Simulation summary

* TlPbBi2 in P4/mmm: r2SCAN volume 31.6 Å3/atom
* rhombohedral cesium germanium bromide in R3m: r2SCAN volume 36.7 Å3/atom
* Cu1 La1 Mn1 O6 Sr1 in Cm: r2SCAN volume 11.3 Å3/atom
* La2 Mn1 O6 Pd1 in P21/c: r2SCAN volume 12.5 Å3/atom
* Ga1 In2 P3 in Imm2: r2SCAN volume 23.8 Å3/atom
* In3GaP4 in I-42m: r2SCAN volume 24.3 Å3/atom